Computed values

Q: What does the Bethe-Salpeter equation for an X-ray absorption spectrum (on r2SCAN's bands) give for (SF3)(BF4) (trifluorosulfonium tetrafluoroborate) (space group I23, #197) (element: S)?
A: The BSE absorption cross-section at the first S K-edge peak is 1.47 Mb.